First-principles data

r²SCAN+rVV10 run on RbLiPuTe3 (Cmcm) finished: cell volume per atom = 34.0 Å³/atom